LaPd3S4 [Pm-3n], Cl substituting for S, 1 in 16 | DFT (r2SCAN) | lattice constant a: 6.782 Å | mean distance from the doped site to its 3 nearest neighbours: 2.516 Å | change in volume per atom: 0.753 %
AgZn2GaS4 [I-42m] | HLE16 | calculated band gap: 2.88 eV
Ba4Rh2AgAuN2 [I4/mmm, no. 139] | PET-OMat-S (machine-learned potential) | transverse speed of sound in a polycrystal: 1.952 km/s | elastic Debye temperature: 219.3 K
Sc2ZnVO6 [P1, no. 1] | r²SCAN+D3(BJ) | largest spin moment on one atom: 0.801 μB
RbSbTe2 [R-3m, no. 166], selenium at the tellurium position, 1/14 substitution | RS-DDH | calculated widest gap near the Fermi level: 1.118 eV | calculated gap between filled and empty levels: 1.118 eV
ordered WS1.5Te0.5 [Cm, no. 8], two-dimensional structure, 1 ML | r²SCAN+D3(BJ) | energy of formation: -0.65 eV per atom
Sc4InBiO [P2_1/m, no. 11], antimony at the scandium position (site 1 of 3), 1/16 substitution | hybrid DFT (HSE06) (remark: doubtful: it includes the strain energy of another functional's geometry) | substitution energy: 1.35 eV
BaVS3, slab model of the (110) surface, thickness of about 11 Å, with substitution of the outermost S by O | DFT (r2SCAN) (remark: doubtful: the gap is so narrow that the bands may be crossed or inverted) | calculated band gap: 0.10 eV
Y2Sb [I4/mmm], (100) surface, 6.6 Å film | hybrid DFT (HSE06) | density of states within about 0.2 eV of the Fermi level: 0.846 states/eV per atom
InAl2C [P6_3/mmc, no. 194], lead at the indium position, 1/8 substitution | DFT (r2SCAN) | substitution energy: 0.44 eV
L12 Ni3Fe, aluminum at the iron position, 1/8 substitution | r²SCAN+rVV10 | substitution energy: -1.10 eV
ScZr4In5(101) [P4/mmm, no. 123], film thickness 9.3 Å | hybrid DFT (HSE06) | density of states within about 0.2 eV of the Fermi level: 0.468 states/eV per atom
TaNb2CrN2 [P4/nmm, no. 129] | MACE-MPA-0 (machine-learned potential) | elastic constant C44: 88.09 GPa | Poisson's ratio (Hill average): 0.341 | longitudinal speed of sound in a polycrystal: 6.527 km/s | transverse speed of sound in a polycrystal: 3.208 km/s | elastic Debye temperature: 464.4 K
Mg5Ga4Al4 [P-1, no. 2], neutral magnesium vacancy (4-fold site), 26-atom supercell | HSEsol | density of states within about 0.4 eV of the Fermi level: 0.367 states/eV per atom
ZnIn2 [Fm-3m, no. 225], neutral oxygen interstitial defect, 24-atom supercell | DFT (r2SCAN) (remark: doubtful) | density of states within about 0.4 eV of the Fermi level: 0.317 states/eV per atom
Ti4SiC2As [P-6m2, no. 187], neutral titanium vacancy (site 1 of 2), 32-atom supercell, elemental reference states | DFT (PBEsol) | defect formation energy: 4.76 eV
Cr4Rh4Ni5 [I4/m, no. 87] | DFT (r2SCAN) | volume: 11.8 Å³ per atom
ordered SnS1.75Te0.25 [Pm, no. 6] | r²SCAN+rVV10 | density of states within about 0.4 eV of the Fermi level: 0.087 states/eV per atom
Ge5Te6 [C2/m, no. 12], neutral hydrogen interstitial defect, supercell of 33 atoms, under germanium-rich conditions | rVV10 | defect formation energy: 0.49 eV
ordered In0.2Al0.8N(100) [I-4, no. 82], film thickness 7.1 Å | r²SCAN+SOC | surface energy: 3.56 J/m²
In6ReSe7 [P1, no. 1], intermediate pair configuration | r²SCAN+rVV10 | shortest distance between the two Re atoms: 4.235 Å
Pd3Te2 [Cmcm, no. 63], platinum at the palladium position (9-fold site), dopant: Pt, 16.7% | AM05 | density of states within about 0.4 eV of the Fermi level: 0.529 states/eV per atom
Y6In2C [Fm-3m] | optB88-vdW | density of states within about 0.2 eV of the Fermi level: 0.720 states/eV per atom
PtCu(110) [Pmc2_1, no. 26], film thickness 11.4 Å | optPBE-vdW | density of states within about 0.2 eV of the Fermi level: 0.783 states/eV per atom